Task: estimate the PBEsol ΔSCF on r²SCAN geometries result for the (Al_Mg + Ga_Mg) complex in MgO (space group Fm3̄m, No. 225) (charge 0, atom: O with 1 Al at 1.93 Å, 4 Mg at 1.97 to 2.34 Å and 1 Ga at 2.34 Å, 1.9 Å from the defect) (remark: such values missed their lab check).
Answer: O 1s core-electron binding energy shift (ΔCEBE) relative to the pristine lattice -0.38 eV

Task: estimate the HSE06 result for the (C_Si + Hᵢ) complex in 3C-CSi (space group F4̄3m, No. 216) (3C polytype, charge 0, spin 1/2, about C3v symmetry, nucleus: Si with 4 C at 1.88 to 1.90 Å, 2.63 Å from the atom with the most spin, mean of 3 alike).
Answer: atomic spin population (Voronoi partitioning) 0.031 electrons, net s-electron spin within the atom's projector augmented-wave sphere 0.005 electrons, net p-electron spin within the atom's projector augmented-wave sphere 0.006 electrons and atomic d spin population ρd (PAW sphere) 0.007 electrons

Task: estimate the PBEsol result for the band of the skeletal bend at Si bonded to three F and Mo (mixed with the Mo-F stretch of F bonded to Mo and Si; the higher in wavenumber of 2 such; one mode per cell) at the reacting site before the step F* + SiF3* → SiF4 (earlier: SiF4 dissociates at its bond to F) on clean Mo(110) (computational cell 1.1 nm² in area) (remark: such values missed their lab check in r2SCAN+rVV10).
Answer: harmonic wavenumber 421 cm^-1

Task: estimate the RPBE ΔSCF on r²SCAN+rVV10 geometries result for an N atom (bonded to 2 C and Sn, and to Cu of the surface; one of 2 alike) of intact adsorbed Sn(NMe2)4 on bare Cu(111) (coverage 0.67 per nm²) (remark: not checked against measurements; partly dissociated, with a bond stretched by over 18%; at best metastable, as a reacted form is lower).
Answer: work-function-corrected N 1s binding energy shift (adsorbate-free surface Φ added) from N bonded to 2 C and Sn in tetrakis(dimethylamido)tin(IV) vapour -1.46 eV

Task: estimate the LAK ΔSCF on r²SCAN geometries result for an In atom (neighbours O at 2.05, 2.06, 2.07 and 2.11 Å; nearest metal In at 3.32 Å; 2.23 Å from the defect) at an O vacancy (charge +2; the missing O was bonded to 3 In; nearest metals In at 2.1 Å, In at 2.2 Å, In at 2.5 Å, In at 3.4 Å and In at 3.8 Å) in glassy In₂O₃ (remark: not checked against measurements; a learned potential made the glass; without the cell's charged background, about 0.2 eV higher per unit of positive charge).
Answer: indium 3d core-level binding energy minus its mean value in the film without defects 0.66 eV

Q: What does r²SCAN with HSE06 band edges give for Mn incorporated on the Ce sublattice in ceria (CeO2) (remark: this method missed its lab check on levels)?
A: The ZPL energy for electron capture by the +1 charge state is 1.97 eV.

Task: estimate the r²SCAN on r²SCAN+rVV10 geometries result for a C atom (bonded to 3 H and S) of intact adsorbed MeSH on structurally distorted (100)-oriented cubic TaN with a bare surface (adsorbate coverage of 0.65 per nm²) (remark: the thin slab distorts; the surface is metastable, as it has a lower form).
Answer: Q_Bader of C (ground state) -0.09 e, final-state Bader charge of C, including the core-hole charge -1.14 e and adsorbate Bader electron gain in the core-hole state (overstates charge transfer) 0.77

Q: What does rev-vdW-DF2 give for SiH₂I₂* dissociation to SiHI₂* + H* on the (101̄2) face of Si-terminated NbSi₂ carrying 7.8 CH₃O per nm² (slab area 1.53 × 10⁻¹⁴ cm² per cell) (remark: this method missed its lab check on clean surfaces' barriers; the surface itself rearranges; includes a transfer of charge that depends on the cell, and is probably overstated; the barrier may be too high, as the path starts above the reactants' lowest state; the layer rearranges into a higher form than its reference, and a lower one may exist; the barrier may be too low, as DFT didn't follow the whole path)?
A: The reverse activation barrier from the separately adsorbed products is 1.07 eV.

Q: What does RPBE on rescaled r²SCAN geometries give for an unsupported 1.25-nm-thick nanosheet with (110) faces, made of Al₂Pt (space group Fm3̄m, No. 225) (thickness of 6 atomic planes) (remark: not checked against measurements)?
A: The energy per atom relative to the bulk crystal at 0 K is 0.211 eV/atom and the excess energy per unit nominal surface area at 0 K is 1.20 J/m2.

Task: estimate the r²SCAN+rVV10 result for the reaction OH* + EtOH → OEt* + H2O (surface group's replacement) on hydroxylated m-HfO₂(1̄11) surface with 2.3 nm⁻² terminal and 2.3 nm⁻² bridging OH (simulation box cross-sectional area: 1.31 nm2).
Answer: length of the newly formed Hf–O bond in the product 2.17 Å

Q: What does r²SCAN-D4//ωB97X-D3(BJ) give for the gas-phase protolysis Co(EtCp)2 + HI → Co(EtCp)I + EtCpH (EtCpH: 1-ethylcyclopentadiene) (remark: the same calculation in ωB97M-V missed its lab check on activation energies)?
A: The transition-state enthalpy relative to the free reactants at 298 K for the quartet pathway is 86.3 kJ/mol.

Q: What does r²SCAN+rVV10 give for a free-standing ZrO₂ slab (parent phase: polar orthorhombic Pca21, orientation: (101), cation layers: 8) (polar c axis, 3 O adsorbed as peroxide per 37 Å² cell on each surface) (remark: not checked against measurements; includes the effect of the field from its faces' net charge; the bare film is only metastable)?
A: The oxygen adsorption energy E_ads per adatom in the peroxo configuration, with respect to the clean film and O₂ (exothermic if negative) is 0.158 eV.

Q: What does LAK on r²SCAN geometries give for a Ga atom (bonded to 4 O; 3.06 Å from the defect) at interstitial H (charge -1; as H on metal; nearest metals Ga at 1.5 Å, Ga at 2.4 Å, Ga at 2.6 Å, Ga at 3.0 Å and Ga at 3.1 Å) in amorphous Ga-Zn-O with Ga:Zn = 5:1 (remark: such values missed their lab check; a learned potential made the glass; usually not the lowest form at this charge)?
A: The ⁷¹Ga quadrupolar coupling constant C_Q is -18.6 MHz.

Q: What does LAK on r²SCAN geometries give for an In atom (bonded to 5 O; 3.63 Å from the defect) at interstitial H (charge -1; as a hydroxyl; nearest metals In at 2.6 Å, In at 3.0 Å, In at 3.0 Å, In at 3.3 Å and In at 3.3 Å) in amorphous In-Zn oxide (In:Zn = 5:1) (remark: such values missed their lab check, which had only other elements; a learned potential made the glass; the structure isn't a minimum in HSE06; it may ionize in a larger cell; metals trap two of the electrons, and in HSE06 such forms are almost never as stable as charge +1; includes a lasting rearrangement of the glass)?
A: The ¹¹⁵In quadrupole coupling C_Q (eQV_zz/h) is 220 MHz.

Q: What does PBEsol on HSE06+D3(BJ) geometries give for a Se vacancy with added 2 H (charge 0; 2.0 Å into the monolayer WSe2 from the interface; nearest its centre are H at 0.9 Å, H at 1.0 Å and W at 2.3 Å) in a stack of a-HfO₂/ML-WSe₂ (remark: atoms' shifts narrowly missed their lab check; one small model of the interface)?
A: The defect-induced W 4f core-level binding energy shift (initial-state approximation, mean of 2 atoms at 2.3 Å from the defect centre) is 0.07 eV, the change in initial-state W 4f binding energy caused by the defect at one atom 2.4 Å from its centre is -0.43 eV, the change in initial-state Se 3d binding energy caused by the defect at one atom 3.0 Å from its centre is -0.02 eV, the change in initial-state Se 3d binding energy caused by the defect at one atom 3.2 Å from its centre is -0.05 eV, the defect-induced initial-state Se 3d binding-energy shift averaged over 3 atoms 3.3 Å from the defect center (lower-valued of 2 site types at that distance) is -0.05 eV and the defect-induced Se 3d core-level binding energy shift (initial-state approximation, single atom at 3.3 Å from the defect centre, higher-valued of 2 groups there) is 0.07 eV.

Task: estimate the optB88-vdW//rev-vdW-DF2 result for CH₃CH₂I on acac-precovered Ru(0001) (2.5 acac/nm²) (1.59 nm² cell, acac: acetylacetonate) (remark: the same calculation in rev-vdW-DF2 missed its lab check on clean surfaces).
Answer: adsorption energy (negative values indicate binding) -1.52 eV

Q: What does rev-vdW-DF2 give for the NiSi(010) surface step CH₃CH(CH₃)NH₂(ad) → CH₃CH(CH₃)NH(ad) + H(ad) (Ni/Si-terminated, cell edges b < a < c) (remark: not checked against measurements)?
A: The reaction energy for separately adsorbed reactants and products is -0.31 eV.

Q: What does rev-vdW-DF2//r²SCAN+rVV10 give for the reaction N-H* + N-Si(NH2)3* → (N)2Si(NH2)2* + NH3 (condensation; following N-H* + SiCl4 → N-SiCl3* + HCl and then N-SiCl3* + NH3 → N-SiCl2(NH2)* + HCl and then N-SiCl2(NH2)* + NH3 → N-SiCl(NH2)2* + HCl and then N-SiCl(NH2)2* + NH3 → N-Si(NH2)3* + HCl; the grafted Si is bonded to one NH of the surface) on (0001)-oriented beta-Si₃N₄ with surface concentrations of 6.0 NH₂/nm2 and 6.0 NH/nm2 (simulation box cross-sectional area: 1.50 nm2) (remark: not checked against measurements; a higher saddle may lie on the way; the by-product is still bonded)?
A: The E(TS) − E(adsorbed products) is 0.39 eV.

Task: estimate the r²SCAN+rVV10 result for wurtzite ZnO with Al on 4.17% of the cation sites and compensating vacancies on 2.08% of the cation sites (stress-free, one quasi-random Zn45Al2O48 cell).
Answer: volume per cation site 23.22 Å3, c/a ratio 1.610 and mean internal coordinate u 0.3804

Task: estimate the r²SCAN-D4//ωB97X-D3(BJ) result for the gas-phase ligand exchange Pt(CH₃)₂(cod) + Zn(C₂H₅)₂ → Pt(C₂H₅)(CH₃)(cod) + Zn(C₂H₅)(CH₃) (cod: 1,5-cyclooctadiene) (remark: not checked against measurements).
Answer: ΔrH(298 K) -11.0 kJ/mol

Q: What does r²SCAN give for a vacancy of O next to a vacancy of O in α-Al2O3 (space group R-3c) (net spin 1 μB at charge -1 and 0 μB at charge -2) (remark: this method missed its lab check)?
A: The double acceptor level (-1/-2) above Ev is 6.79 eV and the double acceptor level (-1/-2) below Ec is 0.36 eV.

Task: estimate the r²SCAN+rVV10 result for Br/Si(111), coverage 10.4 Br nm⁻², adsorbed on the clean 2×2 adatom/rest-atom reconstruction (periodic surface cell, 1.53 nm² in area) (remark: a rebuilt layer, which a real surface needn't reach).
Answer: average Bader charge on added Br atoms coordinated to 1 Si -0.67 e and d_Br-Si (avg.), added Br bound to 1 Si 2.224 Å

Q: What does r²SCAN-D4//ωB97X-D3(BJ) give for gaseous Ni(OH)(dmamp) (name: (1-dimethylamino-2-methyl-2-propoxo)(hydroxo)nickel) (remark: the singlet is spin-contaminated, so the true gap is probably about twice this)?
A: The singlet energy relative to the triplet (without ZPE) is 0.52 eV.

Q: What does RPBE//rev-vdW-DF2 give for Ni(CH₂CHCH₂)₂* on NiSi₂(111) (Si-terminated) with 7.8 Cl per nm² pre-adsorbed (slab area 1.15 × 10⁻¹⁴ cm² per cell) (remark: a rough estimate, and no saddle; the path's top lies elsewhere)?
A: The E_pen through the adlayer (relative to the gas phase) is 3.58 eV.

Task: estimate the r²SCAN result for an In atom (bonded to 5 O; 2.64 Å from the defect) at interstitial H (charge +1; as a hydroxyl; nearest metals Ga at 2.4 Å, In at 2.6 Å, In at 2.7 Å, Zn at 2.8 Å and In at 3.0 Å) in amorphous 3:1:1 indium-gallium-zinc oxide (remark: such values missed their lab check, which had only other elements; a learned potential made the glass).
Answer: ¹¹⁵In quadrupole coupling C_Q (eQV_zz/h) 274 MHz and quadrupolar asymmetry parameter ηQ 0.70

Task: estimate the r²SCAN+rVV10//rev-vdW-DF2 result for the elementary step CH₂CCHN* → CH₂CCN* + H* on the Al/Cu-terminated θ-CuAl₂(101) surface (remark: not checked against measurements; the surface itself rearranges).
Answer: reaction energy for separately adsorbed reactants and products 0.62 eV

Task: estimate the HSE06 result for Mn_Mg in Al₂MgO₄ spinel (space group Fd3̄m, No. 227) (remark: this method missed its lab check).
Answer: max. stable charge state q 3 e and lowest value of q among the stable charge states 0.00 e

Q: What does r²SCAN give for the nearest metal to an H on metal at an O vacancy holding two H (charge +2) in amorphous 3:1:2 indium-gallium-zinc oxide (remark: such values missed their lab check, which had only other elements; a learned potential made the glass; some sites include a lasting rearrangement of the glass)?
A: The mean magnitude of the ¹¹⁵In quadrupolar coupling constant C_Q over 4 sites where that atom is In is 179 MHz, the lowest absolute value of C_Q(¹¹⁵In) across 4 sites occupied by indium is 158 MHz, the maximum magnitude of the ¹¹⁵In quadrupolar coupling constant C_Q over 4 In sites is 212 MHz and the standard deviation (1σ) of the magnitude of the ¹¹⁵In quadrupolar coupling constant C_Q over 4 In sites is 26 MHz.

Q: What does rev-vdW-DF2 give for CH₂CH₂I adsorbed on PF₃-precovered Ir(111) with 2.9 PF₃ per nm² (slab area 1.03 × 10⁻¹⁴ cm² per cell)?
A: The shortest C–Ir bond length between adsorbate and surface is 2.14 Å, the shortest I–Ir bond length between adsorbate and surface is 2.70 Å, the longest C-H bond length in the adsorbate is 1.11 Å, the d(C–C) in the adsorbate is 1.48 Å and the C–I bond distance in the adsorbate is 2.27 Å.

Q: What does r²SCAN+rVV10//rev-vdW-DF2 give for Si₂Cl₆ on Si-terminated tetragonal MoSi₂(112) with 2.4 (CH₃)₃CN nm⁻² preadsorbed (slab area 1.65 × 10⁻¹⁴ cm² per cell) (remark: the same calculation in rev-vdW-DF2 missed its lab check on clean surfaces)?
A: The adsorption energy (negative values indicate binding) is -0.53 eV.

Task: estimate the ωB97M-V/SMD//B3LYP-D4 result for the aqueous-phase oxidation of SiH₂(OH)-GeH₃ at its Si-Ge bond by a peracetic acid/HF mixture (SiGe cluster model) (+3 explicit H2O, [preassociated etchant] = 1 M, stepwise oxidation) (remark: this method missed its lab check).
Answer: E_elec(PC) rel. to isolated reactants -509.5 kJ/mol

Task: estimate the LAK on r²SCAN geometries result for R3m-phase InGaZnO₄ doped on the Ga site at Pb/(Pb + Ga) = 25 at.% (3.1×10²¹ Pb atoms/cm³) (Ga and Zn on separate crystal planes, periodically arranged neutral dopants, cell fixed to the undoped r2SCAN one, spin-orbit interaction omitted) (remark: not checked against measurements; its carriers are neither clearly free nor bound).
Answer: calculated band center of the majority-spin Pb s states within the gap relative to E_VBM 1.85 eV, calculated onset of the majority-spin Pb s-derived gap state above the VBM 1.15 eV, calculated upper edge of the majority-spin lead s level in the band gap above the valence-band maximum 2.12 eV, electron filling of the spin-majority Pb s-derived gap level 86 % and fraction on the lead atom of the majority-spin Pb s level in the gap 35 %